Simulation summary

r²SCAN run on FeCo4Al (space group C2/m), interstitial H (remark: in a cell of 18 atoms) finished: binding energy of one added H atom = -0.49 eV, volume that one added H atom takes up = 2.6 Å³
r²SCAN run on half-Heusler TiCoSb, hydrogen at an interstitial site finished: binding energy of one added H atom = -1.31 eV, volume that one added H atom takes up = 3.0 Å³, change of the cell's net moment with one H atom added = 0.00 μB
r²SCAN run on V3C (space group Cmcm), hydrogen at an interstitial site finished: binding energy of one added H atom = 0.41 eV, volume that one added H atom takes up = 1.3 Å³, change of the cell's net moment with one H atom added = 0.00 μB
r²SCAN run on ordered Ga0.5Al0.5N (space group Pna2_1), hydrogen at an interstitial site finished: binding energy of one added H atom = -2.94 eV, volume that one added H atom takes up = 2.3 Å³, change of the cell's net moment with one H atom added = 1 μB
r²SCAN run on Mg5InSb4 (space group P-3m1), hydrogen at an interstitial site (remark: in a cell of 30 atoms) finished: binding energy of one added H atom = -0.67 eV, volume that one added H atom takes up = 12.3 Å³
r²SCAN run on Sc6Ti20WC26 (space group Fm-3m), hydrogen at an interstitial site finished: binding energy of one added H atom = 1.62 eV, volume that one added H atom takes up = -0.6 Å³, change of the cell's net moment with one H atom added = -1.03 μB
r²SCAN run on Ir4Sb3Te5 (space group R3), hydrogen at an interstitial site finished: binding energy of one added H atom = -0.76 eV, volume that one added H atom takes up = 3.1 Å³, change of the cell's net moment with one H atom added = 0.00 μB
r2SCAN+rVV10 run on chalcopyrite MgSnAs2, hydrogen at an interstitial site (remark: may include the filling of a band) finished: binding energy of one added H atom = -1.49 eV
r²SCAN run on Ta2Co3Rh3 (space group Im-3m), hydrogen at an interstitial site finished: binding energy of one added H atom = 0.40 eV, change of the cell's net moment with one H atom added = -1.19 μB
r²SCAN run on LiAl3SiB2O10 (space group Pc), hydrogen at an interstitial site finished: binding energy of one added H atom = -3.75 eV, volume that one added H atom takes up = 3.9 Å³, change of the cell's net moment with one H atom added = 1 μB
r²SCAN run on Mn3Fe2Ge3 (space group P6_3/mcm), hydrogen at an interstitial site finished: binding energy of one added H atom = -0.23 eV, volume that one added H atom takes up = -1.1 Å³, change of the cell's net moment with one H atom added = -0.87 μB
r²SCAN run on TiVMoN3 (space group R3), hydrogen at an interstitial site finished: binding energy of one added H atom = -0.97 eV
r²SCAN run on PrNiGa (space group P4/nmm), hydrogen at an interstitial site (remark: in a cell of 12 atoms) finished: binding energy of one added H atom = 0.61 eV, volume that one added H atom takes up = 2.4 Å³
r²SCAN run on Ti4C3N (space group R-3m), hydrogen at an interstitial site finished: binding energy of one added H atom = -1.26 eV, volume that one added H atom takes up = 2.5 Å³, change of the cell's net moment with one H atom added = 0.00 μB
r²SCAN run on W35C36 (space group Cm), interstitial H finished: binding energy of one added H atom = 1.12 eV, volume that one added H atom takes up = 0.6 Å³, change of the cell's net moment with one H atom added = 0.00 μB
r²SCAN run on GdBeAlO4 (space group Pnma), hydrogen at an interstitial site finished: binding energy of one added H atom = -2.63 eV, volume that one added H atom takes up = 2.2 Å³, change of the cell's net moment with one H atom added = 1 μB
r²SCAN run on rocksalt NbC, hydrogen at an interstitial site (remark: sensitive to the k-mesh) finished: binding energy of one added H atom = -1.69 eV
r²SCAN run on L12 Mg3In, hydrogen at an interstitial site finished: binding energy of one added H atom = -0.14 eV, volume that one added H atom takes up = -0.4 Å³, change of the cell's net moment with one H atom added = 0.00 μB
r²SCAN run on NiZnAs (space group Pnma), hydrogen at an interstitial site finished: binding energy of one added H atom = -0.64 eV, volume that one added H atom takes up = 5.6 Å³, change of the cell's net moment with one H atom added = 0.00 μB
r²SCAN run on MgAl2N2 (space group R-3m), interstitial H (remark: may include the filling of a band) finished: binding energy of one added H atom = -0.67 eV
r²SCAN run on Fe10Si6B (space group P-31m), hydrogen at an interstitial site (remark: in a cell of 34 atoms) finished: binding energy of one added H atom = -0.30 eV, volume that one added H atom takes up = -0.2 Å³
r²SCAN run on Sc6Ta2C7 (space group C2/m), hydrogen at an interstitial site finished: binding energy of one added H atom = 1.44 eV, volume that one added H atom takes up = -1.3 Å³, change of the cell's net moment with one H atom added = -0.94 μB
r²SCAN run on NaLa4Pd15 (space group R-3m), hydrogen at an interstitial site finished: binding energy of one added H atom = 0.66 eV, volume that one added H atom takes up = 2.0 Å³, change of the cell's net moment with one H atom added = -0.87 μB
r²SCAN run on Mn3Co20B6 (space group Fm-3m), hydrogen at an interstitial site (remark: in a cell of 29 atoms) finished: binding energy of one added H atom = -0.19 eV, volume that one added H atom takes up = 1.5 Å³
r²SCAN run on ZrTa2C3 (space group Immm), interstitial H finished: binding energy of one added H atom = -1.66 eV, volume that one added H atom takes up = 3.3 Å³, change of the cell's net moment with one H atom added = 0.00 μB
r²SCAN run on Lu9V6C14 (space group C2/m), hydrogen at an interstitial site finished: binding energy of one added H atom = 1.09 eV, volume that one added H atom takes up = -1.2 Å³, change of the cell's net moment with one H atom added = 0.00 μB
r²SCAN run on ordered Ba0.25Sr0.75Al2 (space group Pmm2), hydrogen at an interstitial site finished: binding energy of one added H atom = 0.24 eV, volume that one added H atom takes up = 3.5 Å³, change of the cell's net moment with one H atom added = 0.00 μB
r²SCAN run on Ti12Co13ZnAl33 (space group P4/mmm), hydrogen at an interstitial site finished: binding energy of one added H atom = 1.10 eV, volume that one added H atom takes up = -0.6 Å³, change of the cell's net moment with one H atom added = 0.00 μB
r²SCAN run on ReB3 (space group P-3m1), hydrogen at an interstitial site finished: binding energy of one added H atom = -1.40 eV, volume that one added H atom takes up = 3.0 Å³, change of the cell's net moment with one H atom added = 0.00 μB
r²SCAN run on ordered Hf0.8Zr0.2C (space group I4/m), hydrogen at an interstitial site finished: binding energy of one added H atom = -0.74 eV, volume that one added H atom takes up = 2.9 Å³, change of the cell's net moment with one H atom added = 0.00 μB
r2SCAN+rVV10 run on GaAl2As3 (space group Cmc21), interstitial H finished: binding energy of one added H atom = -1.76 eV, volume that one added H atom takes up = 12.4 Å³, change of the cell's net moment with one H atom added = 0.68 μB
revTPSS run on ZrZn4 (space group Fm-3m), hydrogen at an interstitial site (remark: in a cell of 30 atoms) finished: binding energy of one added H atom = 0.25 eV, volume that one added H atom takes up = 1.5 Å³